First-principles data

## ordered Hf$_{0.25}$Zr$_{0.25}$Ti$_{0.5}$O$_2$ [Pm], strained +4.5% in shear between [100] and [010]
PBE results
strain-induced change in total energy: 2.331 meV/atom
tangential stress: 0.872 GPa

## reidite (ZrSiO4) [I41/a], +2% biaxial strain in the (100) plane, other dimensions held
PET-OMAD-S (machine-learned potential) results
strain-induced change in total energy: 11.94 meV/atom
avg. in-plane stress (+ = tension): 9.307 GPa

## Ni4TiSiO8 [F-43m], -0.8% uniaxial strain along [001]
SevenNet-l3i5 (machine-learned potential) results
strain-induced change in total energy: 0.351 meV/atom
σ (uniaxial, tension positive): -1.389 GPa

## C54-titanium disilicide, uniaxial strain ∥ [001]: -1%
PET-OMAD-S (machine-learned potential) results
strain-induced change in total energy: 1.566 meV/atom
σ (uniaxial, tension positive): -3.715 GPa

## K4CuAgP2 [C2/m], +1% biaxial strain in the (100) plane
SevenNet-l3i5 (machine-learned potential) results
strain-induced change in total energy: 0.563 meV/atom
avg. in-plane stress (+ = tension): 0.314 GPa

## Na$_2$ZnSiO$_4$ (sodium zinc orthosilicate) [Pc], +2.4% (001) biaxial strain, out-of-plane dimension fixed
PBE results
strain-induced change in total energy: 6.530 meV/atom
avg. in-plane stress (+ = tension): 3.478 GPa

## Cu3In2AlO6 [C2/m], +3% biaxial strain in the (010) plane
MACE-MPA-0 (machine-learned potential) results
strain-induced change in total energy: 19.63 meV/atom
avg. in-plane stress (+ = tension): 7.815 GPa

## NaSbBr$_2$Cl$_2$ [Pm], (100) plane strained biaxially by +3%
PBE+D3(BJ) results
strain-induced change in total energy: 4.733 meV/atom
avg. in-plane stress (+ = tension): 0.854 GPa

## BaAg$_2$TiSe$_4$ [I222], -3% (010) biaxial strain, out-of-plane dimension fixed
PBEsol results
strain-induced change in total energy: 14.53 meV/atom
avg. in-plane stress (+ = tension): -3.101 GPa

## t-hafnium oxide, (110) plane strained biaxially by +2%
CHGNet 0.3.0+D3(BJ) (machine-learned potential) results
strain-induced change in total energy: 10.45 meV/atom
avg. in-plane stress (+ = tension): 7.604 GPa

## ordered GeS$_{0.5}$Se$_{1.5}$ [C2], (100) plane strained biaxially by -1%
SevenNet-0 (machine-learned potential) results
strain-induced change in total energy: 0.212 meV/atom
avg. in-plane stress (+ = tension): -0.117 GPa

## ordered Hf$_{0.5}$Zr$_{0.5}$Se$_2$ [P$\bar{3}$m1], (0001) plane strained biaxially by +2%
PET-OMAD-S+D3(BJ) (machine-learned potential) results
strain-induced change in total energy: 6.780 meV/atom
avg. in-plane stress (+ = tension): 2.381 GPa

## Ba$_2$TiSnO$_6$ [Amm2], uniaxial strain ∥ [001]: +2.4%
PBEsol results
strain-induced change in total energy: 4.215 meV/atom
σ (uniaxial, tension positive): 4.288 GPa

## Hf4ZnSi [I422], -2% uniaxial strain along [110]
PET-OMAD-S (machine-learned potential) results
strain-induced change in total energy: 3.127 meV/atom
σ (uniaxial, tension positive): -2.727 GPa

## HfTeF$_2$ [P4/mmm], (001) plane strained biaxially by -2%
PET-MAD-S 1.6 (machine-learned potential) results
strain-induced change in total energy: 14.71 meV/atom
avg. in-plane stress (+ = tension): -5.158 GPa

## alpha-alumina, (0001) plane strained biaxially by -1.2%
rigid-ion Morse (force field) results
strain-induced change in total energy: 4.590 meV/atom
avg. in-plane stress (+ = tension): -7.471 GPa